Li2CaSiO4 (I-42m); a calculation of effective masses (r²SCAN on HSE06's structure, without spin-orbit coupling); energy separation between the CBM and the opposite-spin conduction band edge 0.00 eV; energy separation to the next conduction band at the CBM 0.75 eV; smallest separation ΔE_min to the next band for near-edge hole states 0.23 eV; minimum eigenvalue of the hole effective-mass tensor 2.91 m₀; hole effective mass in the heaviest direction 3.31 m₀; absolute VBM offset between spin channels 0.00 eV
La4Bi2O9 (P1), S interstitial (S_i); r²SCAN, against HSE06's band edges; depth of the donor charge transition level from the CBM 2.07 eV
Sc4P3Te(01-15) slab (R-3m); DFT-r2SCAN; surface energy σ 0.9 J/m²
Rb8Li8Mg7VO16 (P1); DFT-HSE06; theoretical band gap E_g 1.3 eV
Hf2Fe3Si (P63/mmc), (11-22) surface; DFT-r2SCAN; surface energy σ 2.5 J/m²
Cr5Si3 (I4/mcm), (101) surface; DFT-r2SCAN; WF 4.4 eV
YPd2Si2 (I4/mmm), (112) surface; DFT-PBEsol; WF 4.4 eV
MgZr3Tc2 (P4/mmm); DFT-r2SCAN; average volume per atom 19 Å³/atom